Computed values

Calculations on ordered Mg0.5Zn0.5GeAs2 (Pc) with DFT (PBEsol) yield a mean electron effective mass of 0.04 electron masses.
With DFT (PBEsol), we obtain for BaSrAsBr (R3m) a mean electron effective mass of 0.58 electron masses.
Calculations on ordered Rb0.5Cs0.5ScS2 (P-6m2) with DFT (PBEsol) yield a mean electron effective mass of 0.57 electron masses.
With HSE06 hybrid DFT, we obtain for MgAg2SnS4 (magnesium silver tin sulfide) (I-42m) a mean electron effective mass of 0.22 electron masses.
With r²SCAN+D3(BJ), we obtain for KMg4P3 (potassium magnesium phosphide) (R-3m) a mean electron effective mass of 0.37 electron masses.
Calculations on Rb2CdGeS4 (I-4) with DFT (PBEsol) yield a mean electron effective mass of 0.35 electron masses.
With r²SCAN+SOC, we obtain for Fr2TlGaCl6 (Fm-3m) a mean electron effective mass of 0.40 electron masses.
Calculations on Na2GaI3 (sodium gallium iodide) (Immm) with DFT (PBEsol) (remark: doubtful) yield a mean electron effective mass of 0.32 electron masses.
With BEEF-vdW, we obtain for Pb2CdSnS4 (R-3m) a mean electron effective mass of 0.19 electron masses.
Calculations on SrMg2Zr2O7 (strontium magnesium zirconium oxide) (Imm2) with AK13 yield a mean electron effective mass of 0.65 electron masses.
With r2SCAN meta-GGA, we obtain for K2HfF4Br2 (C2/m) (remark: doubtful) a mean electron effective mass of 0.52 electron masses.
Calculations on SbAsO4 (I4_1/a) with DFT (PBEsol) yield a mean electron effective mass of 0.59 electron masses.
With r2SCAN meta-GGA, we obtain for Ag2ZnSiS2Te2 (C2) a mean electron effective mass of 0.16 electron masses.
With DFT-LDA, we obtain for Li2BiSbS4 (P2/m) a mean electron effective mass of 0.26 electron masses.
Calculations on ordered Ba0.2Ca0.8O (C2/m) with r2SCAN meta-GGA (remark: doubtful) yield a mean electron effective mass of 0.56 electron masses.
Calculations on CsK3Au2P2 (Pm) with r2SCAN meta-GGA yield a mean electron effective mass of 0.36 electron masses.